Simulation summary

ωB97M-V//ωB97X-D3(BJ) run on product complex of the gas-phase protolysis Rh(acac)3 + HCl → Rh(acac)2Cl + Hacac, singlet; Hacac: acetylacetone (enol), acac: acetylacetonate (remark: not checked against measurements) finished: enthalpy at 298 K with respect to the infinitely separated reactants = -32.2 kJ mol⁻¹
RPBE ΔSCF on r2SCAN+rVV10 geometries run on gaseous tris(dimethylamido)aluminium dimer ([Al(NMe2)3]2), Al atom (bonded to 4 N; one of 2 alike), isolated molecule (remark: its lab check passed, but lacked some of these elements; its calibration, in a metal, may not carry over) finished: EB(Al 2p3/2) (E_vac = 0, calibrated to one experimental line) = 78.31 eV
HISS run on O vacancy with 2 Al in place of Zr and Hf beside it near the interface of orthorhombic Hf0.5Zr0.5O2(100) on amorphous SiO2, 0.7 Å into the orthorhombic Hf0.5Zr0.5O2 from interface 1 (remark: one site in one model; one charge is only metastable; the same calculation in HSE06 missed its lab check) finished: thermodynamic transition level (0/-1) with respect to the valence band maximum of orthorhombic Hf₀.₅Zr₀.₅O₂ = 6.76 eV
r2SCAN+rVV10 run on a free-standing (100) film of 8 cation layers cut from polar orthorhombic (Pca21) Hf0.5Zr0.5O2, polar axis c, Hf and Zr in alternate planes, with 2 H2O taken up on each face per 26 Å² cell (remark: not checked against measurements) finished: mean metal–ligand bond distance ⟨d⟩ in metal layer 1 numbered from the positive polar face = 2.135 Å, mean metal–ligand bond distance ⟨d⟩ in metal layer 2 numbered from the positive polar face = 2.137 Å, mean metal–ligand bond distance ⟨d⟩ in metal layer 3 numbered from the positive polar face = 2.138 Å, mean metal–ligand bond distance ⟨d⟩ in metal layer 4 numbered from the positive polar face = 2.138 Å, mean metal–ligand bond distance ⟨d⟩ in metal layer 5 numbered from the positive polar face = 2.138 Å, mean metal–ligand bond distance ⟨d⟩ in metal layer 6 numbered from the positive polar face = 2.138 Å
HSE06 (partly with r2SCAN force constants) + T-matrix and Boltzmann transport run on BN in F-43m, P on B's site, charge +2, no free-carrier scattering, 1e20 defects/cm³, 300 K, relaxation-time approximation (remark: the same calculation in r2SCAN missed its lab check on dopants that give free carriers; the defect's scattering is probably a little low) finished: phonon frequency at 50% cumulative lattice thermal conductivity = 7.4 THz, phonon mean free path ℓ at which the normalised accumulated κ is 50% = 450 nm
r2SCAN run on β-Si₃N₄ in P6₃/m, N-site Se, on the N site with 3 Si neighbours at a mean 1.73 Å, net spin 0 μB at charge +1 and 1 μB at charge 0, in a metastable form at charge +1 (remark: one charge is never the lowest (negative U)) finished: ΔQ in the one-dimensional configuration coordinate diagram (+1/0) = 5.10 amu^½ Å, largest single-atom relaxation between charge states +1 and 0 = 0.81 Å
r2SCAN-D4/SMD//B3LYP-D4 run on HF-promoted aqueous hydrolysis of the Si-Si bond of Si(SiH₃)₂(OH)-SiH₃ (Si cluster model), 3 further explicit waters, etchant at 1 mol/L, associative path (remark: this method missed its lab check) finished: Gibbs free energy barrier at 25 °C (largest rise from the reactants or any preceding minimum) = 122.5 kJ mol⁻¹, log10 of the Eyring rate constant per bond (s⁻¹) at 25 °C and 1 M etchant = -8.7
HSE06 on r2SCAN geometries run on amorphous InGaZnO4 (cooled at 270 K/ps), O atom (bonded to 2 In and 1 Ga; 3.34 Å from the defect) at interstitial H (charge -1; as a hydroxyl; nearest metals Zn at 2.4 Å, Ga at 2.4 Å, Ga at 2.5 Å, In at 2.7 Å and Zn at 2.7 Å) (remark: such values missed their lab check; a learned potential made the glass; the structure isn't a minimum in HSE06; it may ionize in a larger cell; metals trap two of the electrons, and in HSE06 such forms are almost never as stable as charge +1) finished: electric quadrupole coupling constant C_Q of the O-17 nucleus = 5.95 MHz
r2SCAN + Boltzmann transport run on rhombohedral GaCu₂Sr in R3̄m (remark: this method missed its lab check) finished: phonon-limited electrical resistivity along a at 673 K = 21.9 μΩ cm, ρph along the c axis at 673 K = 202 μΩ cm, phonon-limited electrical resistivity at 673 K, averaged over directions = 31.1 μΩ cm
LDA on r2SCAN+rVV10 geometries run on freestanding (111)-oriented HfO₂ thin film 5 cation layers thick, cut from the ferroelectric orthorhombic Pca2_1 phase, polar axis c, bare (remark: not checked against measurements; includes the effect of the field from its faces' net charge) finished: surface excess energy per unit area relative to the parent crystal, averaged over both sides = 1.669 J m⁻², E − E(bulk monoclinic P21/c) = 516.4 meV per cation
DD-PBE0 on r2SCAN geometries run on added Al atom in a-SiBCN (8% H), charge +1, mean over cells (remark: not checked against measurements; the glass is a bond-switching model; the guest binds to a flaw of the glass in some cells; a lower path may be missing) finished: barrier to diffuse 10 Å from its lowest-energy site = 5.10 eV
r2SCAN+rVV10//rev-vdW-DF2 run on the reaction SiI3CH3* → SiI2CH3* + I* on Si-terminated PtSi(011) (axes b < a < c) (remark: the same calculation in rev-vdW-DF2 missed its lab check) finished: reaction barrier measured from the adsorbed reactant = 0.14 eV, transition-state energy relative to the gas-phase reactant = -0.61 eV
ωB97M-V/SMD//B3LYP-D4 run on combined attack of HF and H₃O⁺ on an InF₂(H₂O)-OIn(OH)₂(H₂O) cluster representing In₂O₃ with In–O bond rupture in aqueous medium, 3 further explicit waters, etchant at 1 mol/L, its parts already together, a path on which the metal first binds the new group (remark: this method missed its lab check; in ωB97M-V/SMD it lies below a neighboring minimum, so is no barrier from that side; includes the metal's uptake of water; the metal may hold too few waters; forms with a further bridge, which can be much lower, were left out) finished: ΔG‡(TS2) with respect to the separated reactants for In–O bond scission at 25 °C = -105.3 kJ mol⁻¹
r2SCAN ΔSCF on r2SCAN+rVV10 geometries run on (101) surface of α-cristobalite SiO₂ with a single-silanol density of 4.9 nm⁻², O atom (in CH4GaO; bonded to H and Ga; accepting an H bond from O) of the adsorbed product of the step O-GaMe2* + H2O → O-GaMe(OH)* + CH4 (earlier: GaMe3 binds at O-H and loses Me as CH4), coverage 0.61 per nm² (remark: its lab check passed, but had no case like this; the product may have lower forms) finished: O 1s binding energy (referenced to the vacuum level of the adsorbate-free surface, calibrated to one measured line) = 537.70 eV, oxygen 1s core-electron binding energy shift (ΔCEBE) from the same level in the substrate = -0.27 eV, initial-state contribution to the O 1s core-level shift relative to the substrate peak = -0.46 eV, relaxation contribution to the O 1s chemical shift with respect to the substrate peak = 0.19 eV
ωB97M-V//ωB97X-D3(BJ) run on the gas-phase dissociation BCl3⁻ → BCl2⁻ + Cl (remark: not checked against measurements) finished: E_diss at 0 K = 4.15 eV
r2SCAN run on 4H-SiC (space group P6₃mc) in which Al replaces 2.78% of the Si atoms (1.3×10²¹ cm⁻³), periodic array of neutral dopants, site beside 4 C (hexagonal), at the undoped r2SCAN lattice, a competing form, moved to the site beside 4 C (quasi-cubic), site symmetry 3m (remark: not checked against measurements) finished: energy relative to the preferred configuration with 3m site symmetry = 0.00 eV, ⟨dNN⟩ around Al = 1.973 Å, minimum nearest-neighbour distance of Al = 1.969 Å, longest first-neighbour distance around the aluminum atom = 1.974 Å, Al off-center displacement = 0.00 Å
ωB97M-V//ωB97X-D3(BJ) run on gas-phase protolysis Pt(MeCp)(CH3)3 + CH3OH → Pt(CH3O)(CH3)3 + MeCpH, MeCpH: 1-methylcyclopentadiene (remark: this method missed its lab check on transition metals' reaction enthalpies) finished: heat of reaction ΔH at 298 K = 152.0 kJ mol⁻¹, free enthalpy of reaction ΔrG at 100 °C and 1 bar = 141.7 kJ mol⁻¹, free enthalpy of reaction ΔrG at 200 °C and 1 bar = 138.8 kJ mol⁻¹, free enthalpy of reaction ΔrG at 300 °C and 1 bar = 136.0 kJ mol⁻¹, free enthalpy of reaction ΔrG at 400 °C and 1 bar = 133.3 kJ mol⁻¹
HSE06 run on amorphous oxide of indium, tin and zinc, metal atomic ratio 4:1:1 (remark: a learned potential made the glass; not checked against measurements) finished: conduction band minimum (CBM) composition, In part = 35 %, conduction band minimum (CBM) composition, Sn part = 7 %, conduction band minimum (CBM) composition, Zn part = 6 %, conduction band minimum (CBM) composition, O part = 52 %
rev-vdW-DF2 run on solid La2(C4H14NSi2)6 (C4H14NSi2 has SMILES C[SiH](C)[N-][SiH](C)C), molecular crystal, space group P-1, 2 formula units per primitive cell finished: crystal density = 1.333 g/cc
PBE0-D3(BJ) run on gaseous Zn(acac)2(PH3), acac: acetylacetonato finished: electric dipole moment = 0.60 D, HOMO level = -6.71 eV, calculated HOMO-LUMO energy gap = 5.39 eV, zero-point vibrational correction = 658.7 kJ mol⁻¹, S⦵(298 K) = 661 J/(mol K), ω of the strongest IR band (harmonic) = 1643 1/cm
PBE0-D3(BJ)/SMD//B3LYP-D4 run on aqueous reaction SiF₃-NHSiH₃ + OH⁻ (Si–N scission, SiN_x cluster model), 3 further explicit waters, etchant at 1 mol/L, associative path (remark: this method missed its lab check) finished: relative Gibbs energy of TS4 (Si-N bond breaking, 25 °C, separated reactants set to zero) = -34.2 kJ mol⁻¹, relative Gibbs energy of the post-reaction complex (25 °C, separated reactants as zero) = -86.8 kJ mol⁻¹
RPBE//rev-vdW-DF2 run on conversion of adsorbed CH₃NC and adsorbed oxygen into adsorbed CH₂NC and adsorbed OH on Ni(111) finished: Ea relative to separately adsorbed reactants = 1.36 eV
r2SCAN+rVV10 run on O3 adsorbed on Ru(0001), with a quarter layer of O in hcp hollows (2×2), coverage 0.99 per nm², reacted: split into O (on Ru) and O2 (on Ru), 1 O-O bond opened (remark: not checked against measurements; other products may be lower) finished: adsorption energy with surface reaction, referenced to the gas-phase molecule (exothermic negative) = -6.36 eV
PBEsol (partly with r2SCAN force constants) + T-matrix run on zinc-blende AlP in F4̄3m, Al-site Si, charge +1 (remark: not checked against measurements; the defect's scattering is probably a little low; a weak resonance can come from the cell's size) finished: resonance frequency for phonon scattering = 5.9 THz
B2GP-PLYP-D3(BJ)//ωB97X-D3(BJ) run on electron-induced heterolysis MoF(NH₂) → MoF⁺ + NH₂⁻ in the gas phase (remark: not checked against measurements) finished: thermochemical threshold at 0 K = 10.81 eV
r2SCAN + Boltzmann transport with a constant relaxation time run on Zr9Pt11 in I4/m, r2SCAN structure (remark: this method missed its lab check on Hall coefficients for a constant mean free path; the mean Hall coefficient's sign depends on the scattering that is assumed) finished: ordinary RH (B ∥ a, B → 0, 295 K) = -1.89 ×10⁻¹⁰ m³/C, ordinary weak-field Hall coefficient at 295 K with the field along the c axis (negative for electron-like carriers) = 3.45 ×10⁻¹⁰ m³/C, ordinary Hall effect (OHE) coefficient averaged over orientations at 295 K (weak field, negative for electrons) = -0.112 ×10⁻¹⁰ m³/C
HSE06 on r2SCAN geometries run on non-crystalline In–Ga–Zn oxide with [In]:[Ga]:[Zn] = 5:1:3, O atom (bonded to 1 In and 3 Zn at 2.04 to 2.12 Å), defect-free, quenched sample 3 (remark: such values missed their lab check; a learned potential made the glass) finished: electric quadrupole coupling constant C_Q of the O-17 nucleus = 2.26 MHz
PBEsol run on cubic NiSi₂ in Fm3̄m, Ni-site Ga (remark: not checked against measurements) finished: diagonal component of the isotropic elastic dipole tensor, P11 = P22 = P33 (positive for lattice expansion) = 13.9 eV
r2SCAN+rVV10 run on clean Cu(111) surface, reaction Hf(NEtMe)4 → C12H31HfN4* + H* (by C-H scission; Hf(NEtMe)4 = tetrakis(ethylmethylamido)hafnium), 1.48 nm² cell finished: C–H separation at the saddle point for the bond that breaks = 1.64 Å, lower limit on the imaginary-mode wavenumber at the TS = 799 1/cm, zero-point energy correction to the transition-state energy relative to the separated reactants = -0.14 eV
LAK on r2SCAN geometries run on non-crystalline In–Ga–Zn oxide with [In]:[Ga]:[Zn] = 2:3:1, H atom (neighbours In at 1.80 Å (which has 4 O), Zn at 1.92 Å (4 O); nearest O at 2.66 and 2.70 Å) at an O vacancy holding one H (charge 0; as H on metal; the missing O was bonded to 1 In, 1 Ga and 1 Zn; nearest metals In at 1.9 Å, Zn at 2.1 Å, Ga at 2.3 Å, In at 3.3 Å and In at 3.4 Å) (remark: not checked against measurements; a learned potential made the glass; it may ionize in a larger cell; this form is never the stable one in HSE06) finished: ¹H isotropic hyperfine parameter a = 198 MHz, ¹H hyperfine interaction along the principal axis of weakest coupling = 194 MHz, principal value of A(¹H) with the second-largest magnitude = 195 MHz, principal ¹H hyperfine coupling constant of greatest magnitude = 205 MHz
ωB97M-V//ωB97X-D3(BJ) run on the gas-phase dissociation AlMe(CF3)⁺ (rearranged) → AlMe⁺ + CF3 (remark: not checked against measurements) finished: E_diss at 0 K = 3.83 eV
r2SCAN run on monoclinic P21/c phase of ZrO₂ with 3.12% of the O atoms removed for charge compensation and 6.25% of the cations replaced by Sr, layer by layer, in adjacent cation planes normal to the b axis of the ferroelectric phase, stress-free, Zr30Sr2O62 cell finished: tr(ε^S)/3 (static, relative) = 20.5, minimum principal static dielectric constant (clamped, constant strain) = 17.2, intermediate principal clamped static permittivity ε^S = 21.8, largest eigenvalue of the static dielectric tensor at fixed strain = 22.4